Calculated properties

We ran r2SCAN+rVV10 on individual Cs atom on a free-standing 1H-WSe₂ monolayer in which O occupies one Se site of the upper Se plane (TS for passing through the sheet) and found that its shortest Cs-Se distance is 2.84 Å and its deformation energy of the sheet is 7.85 eV.